Simulation summary

Cu5Sc5O13 in P1
functional: r2SCAN meta-GGA
slope of Eg versus pressure: -2.5 meV/GPa
calculated band gap volume deformation potential: 0.36 eV
calculated dE_g^dir/d ln V: 0.30 eV
d ln M/d ln V: 1.82
inverse volume compressibility: 147 GPa

Tl₂PbHfS₄ in C2/c, #15
functional: r²SCAN+rVV10
slope of Eg versus pressure: -52.0 meV/GPa
calculated band gap volume deformation potential: 2.54 eV
calculated dE_g^dir/d ln V: 1.26 eV
inverse volume compressibility: 48.8 GPa

SnGeO₄ in I4₁md, #109
functional: r2SCAN meta-GGA
slope of Eg versus pressure: 47.5 meV/GPa
calculated band gap volume deformation potential: -10.0 eV
calculated dE_g^dir/d ln V: -10.0 eV
inverse volume compressibility: 211 GPa

C5H9N2O8Sm in C2221
functional: r²SCAN+rVV10
remark: 4f levels left out
slope of Eg versus pressure: -21.0 meV/GPa
calculated band gap volume deformation potential: 0.74 eV
calculated dE_g^dir/d ln V: 0.27 eV
inverse volume compressibility: 35.0 GPa

KScIn₂Cl₆ in R3̄, #148
functional: r²SCAN+rVV10
slope of Eg versus pressure: -31.7 meV/GPa
calculated band gap volume deformation potential: 0.50 eV
calculated dE_g^dir/d ln V: 0.83 eV
inverse volume compressibility: 15.8 GPa

BaMo₂O₃(PO₄)(P₂O₇) in Cc, #9
functional: r²SCAN+U
slope of Eg versus pressure: -10.3 meV/GPa
calculated band gap volume deformation potential: 0.58 eV
calculated dE_g^dir/d ln V: 0.58 eV
d ln M/d ln V: 0.02
inverse volume compressibility: 56.6 GPa

Er₂WO₆ in P2/c, #13
functional: r2SCAN meta-GGA
remark: 4f levels left out
slope of Eg versus pressure: 8.8 meV/GPa
calculated band gap volume deformation potential: -1.55 eV
calculated dE_g^dir/d ln V: -1.70 eV
inverse volume compressibility: 176 GPa

Sr₃AlO₄F in I4/mcm, #140
functional: r2SCAN meta-GGA
slope of Eg versus pressure: 89.8 meV/GPa
calculated band gap volume deformation potential: -8.98 eV
calculated dE_g^dir/d ln V: -8.97 eV
inverse volume compressibility: 99.9 GPa